Simulation summary

We ran GGA-PBE on tetragonal AlBN$_{2}$ (P$\bar{4}$m2) and found that its average electron effective mass is 0.43 m₀.